1. pristine monoclinic ZrO<sub>2</sub>(-111), surface Zr atom (bonded to 6 O and H; 1.3 Å below the adsorbate-free surface's top heavy atom) beside intact adsorbed HfCp(NMe2)3, 0.75 nm⁻² coverage: HSE06 ΔSCF on r2SCAN+rVV10 geometries (remark: its lab check passed, but had no case like this; its calibration, in a metal, may not carry over; less sure, as electrons probably drifted into a level that the hole pulls down; less sure for a transition metal in a compound) core-level Zr 3d5/2 binding energy (from the vacuum level of the adsorbate-free surface, calibrated to one measured line) 187.01 eV